Calculated properties

amorphous mixed oxide of indium, gallium and zinc in the atomic proportions 5:1:3, O atom (neighbours Ga at 1.90 Å (which has 5 O), Zn at 2.00 Å (4 O), In at 2.22 Å (5 O), In at 2.30 Å (5 O)), no defects, quench #3, broadening = 1 eV, energy calibrated to expt. ZnO peak | LAK with a full core hole on r2SCAN geometries (remark: not checked against measurements; a learned potential made the glass) | peak cross-section of the O K-edge absorption (1st of 2 peaks): 1.29 Mb | peak cross-section of the O K-edge absorption (2nd of 2 peaks): 0.76 Mb